{"compound": "manganese(IV) oxide", "space_group": "Fd-3m", "system": "compare: structure", "method": "PBEsol against the same structure", "energy in PBEsol above the lower structure in its try's report [meV per atom]": 91}
{"compound": "KAlSi3O8", "space_group": "P3", "system": "compare: structure", "method": "PBEsol against the same structure", "energy in PBEsol above the lower structure in its try's report [meV per atom]": 21}